crystal  symmetry  case  method  remark  result
GeAsSe  Pnna, #52  P on the Se site (PSe)  HSE06  not checked against measurements  ε(+/0) − Ev 0.83 eV; Ec − ε(+/0) 1.47 eV; ε(0/-) − Ev 1.14 eV; Ec − ε(0/-) 1.17 eV
sinoite (Si2N2O)  -  F–H complex (F_{O}–H_{i}), charge -1, spin 1/2, about Cs symmetry, nucleus: N with 3 Si at 1.71 to 1.79 Å, 1.79 Å from the atom with the most spin, mean of 2 alike  r2SCAN on HSE06 geometries  this charge is never the stable one  ¹⁴N quadrupole coupling constant e²qQ/h -2.28 MHz; spin-up minus spin-down electron count in the atom's Voronoi cell 0.040 electrons